formula	symmetry	method	ΔH_f [eV atom⁻¹]
ordered SnReS0.5Te3.5	P3m1	rVV10	0.1